Ti3VO8 (C2/m) was studied in SevenNet-0 (machine-learned potential), where its G_H equals 40.84 GPa and its modulus of elasticity (Hill average) equals 114.7 GPa.